| formula | space group | case | lab value | functional | remark | result |
|---|---|---|---|---|---|---|
| Ti4GeC2Sb | P-6m2, no. 187 | - | - | r2SCAN meta-GGA | - | density of states within about 0.2 eV of the Fermi level 0.531 states/eV per atom |
| Mo10AlSn intermetallic | C2/m, no. 12 | - | - | SCAN+rVV10 | - | calculated band gap 0.00 eV |
| BaPbBiTaO6 | Cm, no. 8 | - | - | HSE06 hybrid DFT | doubtful: this method may have relaxed the cell to another structure than the given one; without LO-TO splitting | top optical phonon 796 cm⁻¹ |
| SrMg5P4 | P-3m1 | - | - | DFT (PBEsol) | - | energy of formation -0.81 eV per atom |
| IrNi2Ag intermetallic | R-3m, no. 166 | - | - | DFT (PBEsol) | - | volume 13.0 Å³ per atom |
| NiRhAl3 intermetallic | Cmcm, no. 63 | - | - | DFT (PBEsol) | - | energy of formation -0.69 eV per atom |
| NbMo5PtIr intermetallic | Pmm2, no. 25 | - | - | optB88-vdW | - | calculated band gap 0.00 eV |
| GeSSe | P-3m1 | - | - | r²SCAN+rVV10 | doubtful: the gap is so narrow that the bands may be inverted | mean electron mass 0.31 electron masses |
| In2Ga2AlP5 | R3m | - | - | AM05 | - | mean electron mass 0.11 electron masses |
| MgTe (magnesium telluride) | R-3m, no. 166 | -0.5% (0001) biaxial strain | unstrained MgTe (zincblende, F-43m): band gap 3.4 eV (direct, low temperature) | HSE06+D3(BJ) | - | calculated band gap 2.49 eV |
| Ag4SnBi | F-43m | - | - | HSE06 hybrid DFT | - | volume 21.4 Å³ per atom |
| Hf3Zn2CdGa6 | C2/m | - | - | r2SCAN meta-GGA | - | density 9.872 g/cm³; mean distance to the nearest neighbour 2.830 Å; lattice constant a 9.844 Å; lattice constant b 5.817 Å; lattice constant c 7.036 Å; β of the conventional cell 91.77 ° |
| Ru3Ir intermetallic | Pmm2, no. 25 | - | - | DFT-LDA | - | energy of formation -0.05 eV per atom |
| Fe3Ge (iron germanide) | Fm-3m, no. 225 | +1% (110) biaxial strain | - | PBEsol+DMFT | - | largest lasting moment of a d shell in the paramagnet 2.406 μB; largest instantaneous moment of a d shell 2.649 μB |
| Cd2HgS3 | P-4m2 | - | - | r2SCAN meta-GGA | - | lowest optical phonon at the zone centre (negative if imaginary) 23.03 cm⁻¹; mean lattice thermal conductivity at 300 K 1.632 W/(m K); lattice thermal conductivity across the c axis at 300 K 2.033 W/(m K); mean lattice thermal conductivity at 300 K with a single isotope of each element 1.658 W/(m K) |
| Nb2VAu2 intermetallic | I4/mmm, no. 139 | - | - | DFT (PBEsol) | - | bulk modulus 199 GPa |